Simulation summary

With r2SCAN meta-GGA, we obtain for Nb$_{3}$Al$_{2}$ (P4/mbm) a lowest optical-branch frequency at the BZ center (negative for an imaginary mode) of 105.4 1/cm.